Simulation summary

formula	space group	system	theory	result
AgCuO2	P21/c	(111) surface	r2SCAN	work function 5.37 eV
RhIr2	Immm, No. 71	-	HSE06	theoretical density 19.56 g cm⁻³; E_compound − E_competing phases -1 meV per atom
Ta2V3Ge	P63/mmc, No. 194	-	r2SCAN	volume 14.9 Å3/atom
Ta2Ni4Ir	C2/m, No. 12	-	r2SCAN	magnetic moment per atom 0.00 Bohr magnetons per atom
Zn2AuInSn2Te8	P-4, No. 81	-	HSE06	computed E_g^dir 0.93 eV
ZrFe4Zn	F-43m, No. 216	-	phonons alone in PBEsol, with the spins held in order, at 300 K	electron-phonon resistivity ρ_e-ph at T = 300 K 20.67 μΩ·cm; phonon-limited electron mean free path at 300 K 7.5 nm
MgMn4S5	I4/mmm, No. 139	-	r2SCAN	theoretical density 3.87 g cm⁻³; E_compound − E_competing phases 37 meV per atom; E_coh per atom 4.13 eV per atom
Ca5Fe2N4	P4/ncc, No. 130	(100) slab	r2SCAN	surface energy per unit area 0.80 J/m²
MgBeO2	P3m1, No. 156	-	r²SCAN+U	computed E_g^dir 5.49 eV
Ti5SiSb2	I4/mcm, No. 140	(100) slab	r2SCAN	surface energy per unit area 1.48 J/m²
MnAl4P4Se	R3m	-	HSE06	volume 21.4 Å3/atom
MoRe3O8	P2, No. 3	-	PBEsol with the coupling to phonons	linear specific heat coefficient 10.31 mJ/(mol K²)